First-principles data

crystal  case  functional  remark  core-level Hf 4f7/2 binding-energy shift (relative to the substrate's own line) [eV]
HfO$_{2}$($\bar{1}$11) (monoclinic, fluorinated, F coverage 18.3 nm⁻²)  surface Hf atom (bonded to 3 O and 4 F, and to S of the adsorbate; 2.1 Å below the adsorbate-free surface's top heavy atom) beside intact adsorbed MeSH, coverage 0.76 × 10¹⁴ cm⁻²  PBEsol ΔSCF on r2SCAN+rVV10 geometries  its lab check passed, but had no case like this; the surface is metastable, as it has a lower form; a bond of the surface opens; less sure for a transition metal in a compound  0.84